Calculated properties

Cu$_{4}$I$_{3}$Br (P$\bar{4}$3m) by PBE0 (remark: doubtful: it includes the strain energy of another functional's geometry) => ΔH$_{mix}$ relative to CuI (F$\bar{4}$3m) and CuBr (F$\bar{4}$3m) 6.812 meV atom⁻¹
Cu$_{2}$IBr (P$\bar{4}$m2) by GFN1-xTB (tight binding) => ΔH$_{mix}$ relative to CuI (F$\bar{4}$3m) and CuBr (F$\bar{4}$3m) 4.561 meV atom⁻¹